Simulation summary

- TaNb8 (space group I4/mmm), (100) surface, 9.8 Å film: LDA work function φ 3.3 eV
- Ga4InAlSeS5 (space group Cm, #8): PBE0-1/3 theoretical band gap Eg 3.6 eV
- NiBF5 (space group C2/c, #15), point defect Cl_F (site 1 of 3), on 1 of 20 sublattice sites: PBEsol (remark: not the ground state) energy of substitution 1.8 eV
- Ga5InTe3Se3, point defect Te_Ga^× (site 5 of 5) in a sheet, 36-atom supercell, referenced to the pure elements: LDA (remark: doubtful: it includes the strain energy of another functional's geometry) ΔEf 2.2 eV